Calculated properties

Task: estimate the DFT (LDA) result for MgPdO3 in R-3.
Answer: calculated E_g (direct) 1.669 eV

Q: What does hybrid DFT (HSE06) give for Li2Zn2AsP in Cm?
A: The calculated E_g (direct) is 1.758 eV.

Q: What does MN12-SX give for Mg₃BN₃ (magnesium boron nitride) in P4/mmm (+1.6% biaxial strain in the (001) plane, other dimensions held)?
A: The calculated E_g (direct) is 1.456 eV.

Q: What does DFT (r2SCAN) give for Be2HgZnTe4 in Cm?
A: The calculated E_g (direct) is 1.530 eV.

Task: estimate the rev-vdW-DF2 result for MoW₂S₃Se₃ in Cm.
Answer: calculated E_g (direct) 1.498 eV

Q: What does hybrid DFT (HSE06) give for BiSnO₂I in I4mm?
A: The calculated E_g (direct) is 2.678 eV and the orientationally averaged effective hole mass (harmonic average) is 1.123 m_0.

Q: What does hybrid DFT (HSE06) give for RbK2LaBr6 in R3?
A: The calculated E_g (direct) is 5.910 eV.

Q: What does M06-HF give for AlSbO₃ in R3m?
A: The calculated E_g (direct) is 10.67 eV.

Q: What does CAM-B3LYP give for GaYN₂ in P4̄m2 (+1% uniaxial strain along [100])?
A: The calculated E_g (direct) is 5.821 eV.

Q: What does hybrid DFT (HSE06) give for RhRbTe₂ in R3̄m?
A: The calculated E_g (direct) is 1.263 eV.

Task: estimate the evGW@r²SCAN result for wolframite-type scandium tantalate.
Answer: calculated E_g (direct) 6.852 eV

Task: estimate the evGW@r²SCAN result for In7AlAs8 in F-43m.
Answer: calculated E_g (direct) 0.630 eV